Computed values

We ran r2SCAN on MgRhP [P213] and found that its D$_{calc}$ is 5.11 g/cm3, its decomposition energy (negative if stable) is 213 meV/atom, its cohesive energy is 4.13 eV/atom and its D(E$_F$) is 0.23 per eV per atom.
We ran r2SCAN+rVV10 on CdIn$_2$GeN$_4$ [Pmn2$_1$] and found that its D$_{calc}$ is 6.87 g/cm3, its decomposition energy (negative if stable) is -3 meV/atom and its cohesive energy is 3.89 eV/atom.
When Nb5W [Cmmm] is calculated with r2SCAN, the D$_{calc}$ is 10.22 g/cm3, the decomposition energy (negative if stable) is 13 meV/atom, the cohesive energy is 6.69 eV/atom and the D(E$_F$) is 1.16 per eV per atom.
We ran r2SCAN on Sc$_2$Hf$_3$N$_4$ [P-3m1] and found that its D$_{calc}$ is 9.85 g/cm3, its decomposition energy (negative if stable) is 11 meV/atom, its cohesive energy is 7.06 eV/atom and its D(E$_F$) is 0.34 per eV per atom.
We ran vdW-DF-cx on Ti$_2$Nb$_3$Mo$_4$ [P-3m1] and found that its D$_{calc}$ is 8.70 g/cm3, its decomposition energy (negative if stable) is 15 meV/atom and its D(E$_F$) is 1.12 per eV per atom.
We ran r2SCAN on CaTm$_2$Te$_4$ [P2/m] and found that its D$_{calc}$ is 6.21 g/cm3 and its decomposition energy (negative if stable) is 9 meV/atom. In the lab, CaTm2Te4 (rhombohedral) shows a density of 6.27 g/cm³.
When NOCl (nitrosyl chloride) [P2$_1$/c] is calculated with rev-vdW-DF2, the D$_{calc}$ is 1.89 g/cm3 and the decomposition energy (negative if stable) is 118 meV/atom.
When Mo$_3$Ru [Pm-3n] is calculated with r2SCAN, the D$_{calc}$ is 10.60 g/cm3, the decomposition energy (negative if stable) is 72 meV/atom, the cohesive energy is 5.74 eV/atom and the D(E$_F$) is 1.00 per eV per atom.
We ran rev-vdW-DF2 on Tl2SeS [Fmmm] and found that its D$_{calc}$ is 7.83 g/cm3, its decomposition energy (negative if stable) is 30 meV/atom and its D(E$_F$) is 0.01 per eV per atom.
When B1 terbium monotelluride is calculated with r2SCAN+rVV10, the D$_{calc}$ is 8.19 g/cm3, the decomposition energy (negative if stable) is 34 meV/atom and the D(E$_F$) is 0.53 per eV per atom.
When Na$_3$Sr$_3$GaP$_4$ [P6$_3$mc] is calculated with r2SCAN+rVV10, the D$_{calc}$ is 3.14 g/cm3, the decomposition energy (negative if stable) is -23 meV/atom and the cohesive energy is 3.37 eV/atom.
When Cs$_3$Ta(O$_2$)$_4$ (cesium tetraperoxotantalate) [I-42m] is calculated with r2SCAN, the D$_{calc}$ is 5.13 g/cm3, the decomposition energy (negative if stable) is 102 meV/atom and the cohesive energy is 4.30 eV/atom.
We ran r2SCAN+rVV10 on rhombohedral antimony telluride and found that its D$_{calc}$ is 6.33 g/cm3 and its cohesive energy is 2.75 eV/atom. Experimentally, Sb2Te3 (R-3m) has a density of 6.44 g/cm³ (tetradymite) and a cohesive energy of 2.53 eV per atom (heats of formation).
We ran r2SCAN on LaRhF6 [R-3] and found that its D$_{calc}$ is 4.77 g/cm3, its decomposition energy (negative if stable) is 91 meV/atom and its cohesive energy is 4.90 eV/atom.
We ran r2SCAN+rVV10 on La5In2Te2 [Cmce] and found that its D$_{calc}$ is 6.56 g/cm3, its decomposition energy (negative if stable) is 16 meV/atom, its cohesive energy is 4.62 eV/atom and its D(E$_F$) is 0.72 per eV per atom.
When CaSc2Te3 [P-3m1] is calculated with r2SCAN+rVV10, the D$_{calc}$ is 5.21 g/cm3, the decomposition energy (negative if stable) is 57 meV/atom, the cohesive energy is 4.50 eV/atom and the D(E$_F$) is 0.44 per eV per atom.
When HfTi$_2$N [C2/m] is calculated with r2SCAN, the D$_{calc}$ is 8.07 g/cm3, the decomposition energy (negative if stable) is 87 meV/atom, the cohesive energy is 6.16 eV/atom and the D(E$_F$) is 0.62 per eV per atom.
When Cs$_3$Mo$_2$N$_5$ [I4$_1$] is calculated with r2SCAN, the D$_{calc}$ is 4.77 g/cm3, the decomposition energy (negative if stable) is 27 meV/atom and the cohesive energy is 4.28 eV/atom.
We ran r2SCAN on MgIrSb [F-43m] and found that its D$_{calc}$ is 9.35 g/cm3, its decomposition energy (negative if stable) is 12 meV/atom, its cohesive energy is 4.23 eV/atom and its D(E$_F$) is 0.57 per eV per atom.
We ran r2SCAN on TiTa$_3$ [Immm] and found that its D$_{calc}$ is 13.76 g/cm3, its decomposition energy (negative if stable) is 66 meV/atom, its cohesive energy is 7.08 eV/atom and its D(E$_F$) is 1.47 per eV per atom.
When Mg$_2$GeSiP$_4$ [I-4] is calculated with r2SCAN, the D$_{calc}$ is 2.65 g/cm3, the decomposition energy (negative if stable) is 2 meV/atom and the cohesive energy is 3.66 eV/atom.
When KAu$_3$In$_4$ [P4/mmm] is calculated with r2SCAN, the D$_{calc}$ is 9.01 g/cm3, the decomposition energy (negative if stable) is 22 meV/atom, the cohesive energy is 2.92 eV/atom and the D(E$_F$) is 0.39 per eV per atom.
When In$_3$CrO$_6$ [Ia-3] is calculated with r2SCAN, the D$_{calc}$ is 6.66 g/cm3, the decomposition energy (negative if stable) is 37 meV/atom and the cohesive energy is 4.73 eV/atom.
When HgCd2 [I4/mmm] is calculated with PBEsol, the D$_{calc}$ is 10.83 g/cm3, the decomposition energy (negative if stable) is -3 meV/atom and the D(E$_F$) is 0.28 per eV per atom.